Simulation summary

r2SCAN run on HfSiO4 in I41/amd, interstitial As finished: Bader charge of the As atom in charge state +5 = 2.84 e, Bader charge of the As atom in charge state +3 = 1.73 e, Bader charge of the As atom in charge state +1 = 0.52 e, Bader charge of the As atom in charge state -1 = -0.58 e, Bader charge of the As atom in charge state -3 = -1.52 e, Bader charge of the As atom in charge state -5 = -1.63 e